Computed values

The (010) surface of AuAgBiSe3 (space group P21/m) (8.2 Å film) was studied in r²SCAN (remark: doubtful: it includes the strain energy of another functional's geometry), where its γ_surf equals 0.15 J m-2.
Within HSE06, the (112̄0) facet of BaIrGa₂ (space group R3̄m) (6.4 Å thick film) (remark: doubtful: it includes the strain energy of another functional's geometry) is found to have a γ_surf of 1.00 J m-2.
The (0 0 1) facet of YCo₂In (space group Pmma) (21.2 Å thick film) was studied in HSE06 (remark: doubtful: it includes the strain energy of another functional's geometry), where its γ_surf equals 0.98 J m-2.
Within AM05, the (1 0 0) facet of CoPtCu₂ (space group I4/mmm) (7.3 Å thick film) (remark: doubtful: it includes the strain energy of another functional's geometry) is found to have a γ_surf of 2.34 J m-2.
The (11-20) surface of CuGePS (space group R3m) (3.7 Å film) was studied in SevenNet-l3i5 (machine-learned potential), where its γ_surf equals 0.44 J m-2.
Within HISS, the (101̄0) facet of Y₃PdIn₂Al₃ (space group P6̄2m) (18.5 Å thick film) (remark: doubtful: it includes the strain energy of another functional's geometry) is found to have a γ_surf of 1.30 J m-2.
Within HSE06, the (1 0 0) facet of BaI₄ (space group P1̄) (17.2 Å thick film) is found to have a γ_surf of 0.11 J m-2.
The (100) surface of Ti2Ir (space group I4/mmm) (7.6 Å film) was studied in r²SCAN, where its γ_surf equals 2.87 J m-2.
The (0 1 0) facet of SrCuBiSe₃ (space group P2₁/m) (6.1 Å thick film) was studied in r²SCAN, where its γ_surf equals 0.60 J m-2.
The (112̄0) facet of In₄NP₃ (space group P3m1) (6.0 Å thick film) was studied in PET-OMat-S+D3(BJ) (machine-learned potential), where its γ_surf equals 0.73 J m-2.
The (1 1 0) facet of TiNiAl₂ (space group P4/mmm) (4.0 Å thick film) was studied in MS1 (remark: doubtful: it includes the strain energy of another functional's geometry), where its γ_surf equals 1.78 J m-2.
The (1 1 0) facet of NbVRu₂ (space group P4/mmm) (8.2 Å thick film) was studied in MS-B86bl (remark: doubtful: it includes the strain energy of another functional's geometry), where its γ_surf equals 2.81 J m-2.